Calculated properties

formula  system  theory  remark  result
indium zinc oxide (amorphous, 2 In per 1 Zn)  metal atom (of those within 4 Å) whose 1s level changes most at an O vacancy (charge +2)  HSE06 ΔSCF on r2SCAN geometries  not checked against measurements; a learned potential made the glass; some sites include a lasting rearrangement of the glass  Zn 2p ΔBE spread (1σ over the 11 selected sites that are Zn) 0.36 eV
amorphous indium gallium zinc oxide with an atomic ratio of In:Ga:Zn = 4:1:1  O atom (bonded to 3 In; to 3 In and 1 Ga without the defect; 2.73 Å from the defect) at an O vacancy holding one H (charge -1; as H on metal; the missing O was bonded to 1 In and 2 Ga; nearest metals Ga at 1.6 Å, In at 1.7 Å, Ga at 2.1 Å, In at 3.5 Å and In at 3.6 Å)  r²SCAN  such values missed their lab check; a learned potential made the glass; it may ionize in a larger cell; metals trap two of the electrons, and in HSE06 such forms are almost never as stable as charge +1  nuclear quadrupole coupling constant C_Q of ¹⁷O 2.82 MHz; electric field gradient asymmetry parameter 0.76